DFT results

Formula  Case  Method  Remark  Result
Al(C2H5)F/IrAl(110) with mixed Al/Ir termination  -  RPBE//rev-vdW-DF2  the same calculation in rev-vdW-DF2 missed its lab check  formation energy (against Al(s), CH4(g), HF(g) and H2(g)) -1.17 eV
wurtzite-structure AlN with 33.3% of its cation sites occupied by In  (0001) epitaxial film, -1% biaxial strain, alloy modeled by one Al32In16N48 SQS  PBEsol  not checked against measurements  static permittivity perpendicular to c (at fixed strain) 9.50; static permittivity along c (at fixed strain) 10.92